Simulation summary

| Compound | Case | Theory | Remark | ΔE_vac relative to the adsorbate-free surface [eV] |
|---|---|---|---|---|
| bare non-crystalline InGaZnO4 | reacted HCOOH (split into CHO2 (on In and Zn) and H (on O)), coverage 0.86 per nm² | r2SCAN on r2SCAN+rVV10 geometries | one small patch, and a learned potential made the glass; other products may be lower | -0.67 |